First-principles data

With r2SCAN with a full core hole, we obtain for a hydroxyl's O at interstitial H (charge +1) in glassy InGaZnO4 (remark: such values missed their lab check; a learned potential made the glass; some sites aren't minima in HSE06; some sites include a lasting rearrangement of the glass) an onset energy E_onset of the O K absorption edge at 0.25 Mb (average of 66 site values, 1 eV broadening, calibrated against the measured ZnO peak) of 533.57 eV, a photon energy at which the O K-edge absorption cross-section rises to 0.25 Mb (lowest of 66 sites, 1 eV broadening, calibrated on the experimental ZnO peak) of 532.36 eV, a max E_onset of the O K edge (66 sites, σ_abs = 0.25 Mb, broadening 1 eV, aligned to exp. ZnO peak) of 534.45 eV and a SD (1σ) of the O K-edge XANES onset energy over 66 sites of 0.40 eV.